Computed values

LaRh3SnB (space group Cmcm); r2SCAN; shortest Rh–B bond length: 2.05 angstrom; shortest Rh–Sn bond length: 2.56 angstrom; shortest La–Rh bond length: 3.06 angstrom
CaYPt10 (space group Pmmm); r2SCAN; ρλ along the worst axis: 13.5 ×10⁻¹⁶ Ω m²
LaY2ZrO (space group P4/mmm); r2SCAN; Bader volume averaged over La sites: 27.7 Å3; Bader volume averaged over Y sites: 20.1 Å3; Bader volume averaged over Zr sites: 38.1 Å3; Bader volume averaged over O sites: 12.8 Å3
Y6BiP2Te3 (space group C2/m); r2SCAN+rVV10; calculated VBM–CBM gap: 0.00 eV